DFT results

When a surface Zn atom (bonded to 4 O; 2.5 Å below the adsorbate-free surface's top heavy atom) beside the adsorbed product of the step O-HfCl3* + H2O → O-HfCl2(OH)* + HCl (earlier: HfCl4 binds at O-H and loses Cl as HCl) on amorphous InGaZnO4 bearing 6.9 OH groups per square nanometer (adsorbed at a surface density of 0.86 × 10¹⁴ per cm²) is calculated with r²SCAN+rVV10 (remark: one small patch, and a learned potential made the glass; the surface is metastable, as it has a lower form; the product may have lower forms), the minimum bond distance r_min(Zn–O) is 1.89 angstrom and the maximum bond distance r_max(Zn–O) is 2.03 angstrom.